Calculated properties

- MgAl2O4 (magnesium aluminate) [Fd-3m, No. 227], cleavage along the (111) plane, spinel structure, cut between atomic planes 0.58 Å apart, Mg outermost on one side and Al on the other: r²SCAN+rVV10 on r²SCAN geometries (remark: not checked against measurements) maximum traction under rigid separation (estimated at the r2SCAN peak-traction opening) 50.2 GPa
- Fe (iron) [Im-3m, No. 229], (100) cleavage through a layer of substitutional Sn on Fe sites, Sn areal density 3.22 nm⁻², i.e. 1 per 4 in-plane primitive cells, uncharged cell, interlayer spacing 1.39 Å at the cut: r²SCAN+rVV10 on rescaled PBEsol geometries (remark: not checked against measurements) peak tensile stress in unrelaxed cleavage, approximated by the stress at PBEsol's peak-stress opening 27.9 GPa